Calculated properties

Mg2InTaO6 (#146), (11-20) surface plane, top layer 2 O, then O, from the bulk band edges
functional: DFT-HSE06
ionization energy: 8.35 eV

LaCuTeSe (P21/c), (112) surface, ending in Te (out of La2CuTeSe) over La2CuSe (out of La2CuTeSe) and Se, from the bulk band edges
functional: DFT-HSE06
electron affinity: 4.13 eV

InGeS3 (#162), neutral Ge monovacancy, Ge-rich
functional: r2SCAN+rVV10
formation energy: 2.32 eV

cubic K3Sb (Fm-3m), Te on Sb's site, in the growth that favours it most
functional: r2SCAN+rVV10 with HSE06 band edges
formation energy with Fermi level at valence band top (charge +1): -0.78 eV
formation energy with Fermi level at valence band top (charge 0): 0.67 eV